Computed values

Sn2Sb2Te5 in P-3m1 | r²SCAN+rVV10 | compression modulus 36 GPa
LaIn2Sn in P4/mmm | r2SCAN | compression modulus 56 GPa
Ir3Te4S2 in C2/m | r2SCAN | compression modulus 106 GPa
lanthanum aluminum bromide (La5Al4Br4) in I4/mcm | r²SCAN+rVV10 | compression modulus 53 GPa
MgAg4 intermetallic in C2/m | r2SCAN | compression modulus 89 GPa
CaLaPd2 intermetallic in Amm2 | r2SCAN | compression modulus 61 GPa
Ba3Sr3Ca intermetallic in P63/m | r2SCAN | compression modulus 11 GPa
Fe3(BO3)2 in Pnnm | r²SCAN+U | compression modulus 144 GPa
LaMg2Rh2 intermetallic in P4/mbm | r2SCAN | compression modulus 90 GPa
Sc8P3NS4 in R-3m | r2SCAN | compression modulus 109 GPa
cesium erbium silver telluride (CsEr2Ag3Te5) in Cmcm | r²SCAN+rVV10 | compression modulus 40 GPa
SrPb2Br6·5H2O in C2/c | r2SCAN | compression modulus 22 GPa
barium strontium zinc oxide (BaSr2ZnO4) in Cmcm | r2SCAN | compression modulus 90 GPa
Rh2HfIn intermetallic in I4/mmm | r2SCAN | compression modulus 191 GPa
Ca3Ir4Sn13 intermetallic in Pm-3n | r2SCAN | compression modulus 86 GPa
RuOF2 in Immm | r²SCAN+rVV10 | compression modulus 86 GPa